Computed values

formula	case	functional	remark	C_Q(⁷¹Ga) [MHz]
a-InGaZnO4	Ga atom (bonded to 4 O; 3.00 Å from the defect) at an O vacancy holding one H (charge +1; as H on metal; the missing O was bonded to 2 In, 1 Ga and 1 Zn; nearest metals In at 2.0 Å, Zn at 2.1 Å, Ga at 2.2 Å, In at 2.8 Å and Zn at 3.2 Å)	LAK on r2SCAN geometries	such values missed their lab check; a learned potential made the glass	18.4